formula	space group	system	theory	remark	quadrupole coupling constant CQ(²⁷Al) [MHz]
α-Al₂O₃	R3̄c, No. 167	Mn_Al, charge 0, spin 2, about C1 symmetry, nucleus: Al with 6 O at 1.85 to 1.97 Å, 2.81 Å from the atom with the most spin	r²SCAN on HSE06 geometries	the sign means little, as η is near 1	1.72